{"compound": "β-germanium(II) telluride", "method": "PBE", "cell parameter a [Å]": 6.014, "experimental value": "a = 6.01 Å (β, rock-salt, high-temperature phase, stable above 630-700 K)"}
{"compound": "monoclinic Pb2VO2(SeO3)2Cl", "space_group": "P2_1", "system": "r²SCAN-relaxed geometry", "method": "r²SCAN0", "theoretical smallest direct band-gap energy E_g,dir [eV]": 3.51}
{"compound": "cubic Ca3Fe2Si3O12", "space_group": "Ia-3d", "method": "r²SCAN+U", "K_0 [GPa]": 155, "experimental value": "bulk modulus = 157 GPa (andradite, garnet, single crystal, 298 K, adiabatic, 96 mol% andradite)"}
{"compound": "CsCl-type CsAu", "space_group": "Pm-3m", "method": "r²SCAN+rVV10, corrected for spin-orbit coupling", "ΔE_f [eV per atom]": -0.3}